Computed values

According to PBEsol, Cu substituting for Mn in cubic perovskite TlMnCl3 (Pm-3m) (1 in 6) has a net spin moment of the cell of 4 μB and a largest spin moment on one atom of 4.232 μB.
According to r²SCAN, a neutral Ga vacancy (site 3 of 6) in Ga6P3As2Sb (Pmm2) (24-atom cell) (remark: doubtful: the moment doesn't fit the electron count, so bands are partly filled on this k-mesh) has a net spin moment of the cell of 1.59 μB and a largest spin moment on one atom of 0.190 μB.
At the LDA level, a cobalt atom occupying a carbon lattice site in orthorhombic CN (Pnnm) (1 in 16) shows a net spin moment of the cell of 1 μB and a largest spin moment on one atom of 0.600 μB.
According to r2SCAN+rVV10, a chromium atom occupying a boron lattice site (site 2 of 4) in beta-B3Si (1 in 24) has a net spin moment of the cell of 3 μB and a largest spin moment on one atom of 2.481 μB.
According to PBEsol, a calcium atom occupying a sodium lattice site in monoclinic sodium lanthanum ruthenium oxide (NaLa2RuO6) (P2_1/c) (1 in 4) (remark: not the ground state) has a net spin moment of the cell of 11 μB and a largest spin moment on one atom of 1.533 μB.
At the PBEsol level, a silicon atom occupying a nitrogen lattice site (site 4 of 5) in monoclinic ordered Sc0.2Al0.8N (Cm) (1 in 15) shows a net spin moment of the cell of 1 μB and a largest spin moment on one atom of 0.263 μB.
At the HSE06 level, S substituting for Cl (site 1 of 2) in FrAuCl3 (I4/mmm) (1 in 24) shows a net spin moment of the cell of 1 μB.
According to AM05, a neutral rhodium-on-sodium antisite in rhombohedral sodium rhodium selenide (NaRhSe2) (R-3m) (28-atom cell) has a net spin moment of the cell of 1.998 μB and a largest spin moment on one atom of 1.079 μB.
At the PBEsol level, Y substituting for Ba (10-fold site) in Ba4OBr6 (P63mc) (1 in 16) shows a net spin moment of the cell of 0.990 μB.
At the TM level, an indium atom occupying a zinc lattice site (site 1 of 2) in orthorhombic zinc telluride (ZnTe) (Pmmn) (1 in 12) (remark: doubtful) shows a net spin moment of the cell of 0.222 μB and a largest spin moment on one atom of 0.044 μB.
At the AM05 level, a neutral P-on-In antisite (site 2 of 3) in InAlPSb (Pmm2) (24-atom cell) shows a net spin moment of the cell of 0.000 μB and a largest spin moment on one atom of 0.000 μB.
According to PBEsol, an arsenic atom occupying a sulfur lattice site (site 3 of 3) in hexagonal CuGeS7Y3 (P6_3) (1 in 14) (remark: doubtful) has a net spin moment of the cell of 0.331 μB and a largest spin moment on one atom of 0.070 μB.
According to r2SCAN+D3(BJ), a niobium atom occupying a hafnium lattice site in rhombohedral strontium hafnium oxide (SrHfO3) (R-3c) (1 in 6) has a net spin moment of the cell of 1 μB and a largest spin moment on one atom of 0.515 μB.
According to HSE06+D3(BJ), Pb substituting for In in InGaSe2 (Pmma) (1 in 8) (remark: doubtful) has a net spin moment of the cell of 0.500 μB and a largest spin moment on one atom of 0.068 μB.
According to HSE06, a palladium atom occupying a nickel lattice site in hexagonal manganese nickel gold nitride (Mn4NiAuN2) (P-6m2) (1 in 4) has a net spin moment of the cell of 62.06 μB and a largest spin moment on one atom of 3.737 μB.
According to r²SCAN, Se substituting for Al in ZnAl2O4 spinel (Fd-3m) (1 in 16) has a net spin moment of the cell of 1 μB and a largest spin moment on one atom of 0.378 μB.
According to LDA, a gallium atom occupying a manganese lattice site in hexagonal potassium manganese telluride (K6MnTe4) (P6_3mc) (1 in 4) (remark: doubtful: the moment doesn't fit the electron count, so bands are partly filled on this k-mesh) has a net spin moment of the cell of 15.44 μB and a largest spin moment on one atom of 4.052 μB.
At the PBEsol level, a manganese atom occupying a scandium lattice site in monoclinic scandium indium telluride (ScInTe3) (Cc) (1 in 6) (remark: doubtful: the moment doesn't fit the electron count, so bands are partly filled on this k-mesh) shows a net spin moment of the cell of 4.147 μB and a largest spin moment on one atom of 4.375 μB.
At the PBEsol+U level, a phosphorus atom occupying a titanium lattice site in ilmenite-type NiO3Ti (1 in 8) (remark: not the ground state) shows a net spin moment of the cell of 15 μB and a largest spin moment on one atom of 1.784 μB.
According to r2SCAN+D3(BJ)-ATM, a neutral sulfur monovacancy (site 8 of 8) in trigonal hafnium zirconium titanium sulfide (Hf2ZrTiS8) (P3m1) (36-atom cell) (remark: doubtful: the moment doesn't fit the electron count, so bands are partly filled on this k-mesh) has a net spin moment of the cell of 1.609 μB and a largest spin moment on one atom of 0.190 μB.
According to r²SCAN, a neutral boron monovacancy (site 2 of 2) in tetragonal neptunium boride (NpB6) (P4/mmm) (28-atom cell) (remark: doubtful) has a net spin moment of the cell of 0.184 μB and a largest spin moment on one atom of 3.754 μB.
According to PBEsol, a magnesium atom occupying a lithium lattice site in orthorhombic AsF6H2LiO (Imma) (1 in 4) has a net spin moment of the cell of 1 μB and a largest spin moment on one atom of 0.237 μB.
According to PBEsol, Ru substituting for Mg in MgVO3 (Cmcm) (1 in 6) has a net spin moment of the cell of 6 μB and a largest spin moment on one atom of 0.824 μB.
At the PBEsol level, a lithium atom occupying a silicon lattice site in tetragonal O2Si (I-42d) (12.5% Li) shows a net spin moment of the cell of 3 μB and a largest spin moment on one atom of 0.498 μB.